Calculated properties

formula; space group; system; functional; remark; binding energy of interstitial F to the vacancy (positive if they attract, without zero-point energy) [eV]; binding energy of interstitial F to the vacancy (positive if they attract, with zero-point energy from r2SCAN) [eV]
TiC; Fm-3m; F trapped at a vacancy of C, F next to 6 Ti; RPBE on rescaled r2SCAN geometries; not checked against measurements; 3.12; 3.12
Ti2AlN; P63/mmc; F trapped at a vacancy of N, F next to 6 Ti; PBEsol on rescaled r2SCAN geometries; not checked against measurements; 1.03; 1.02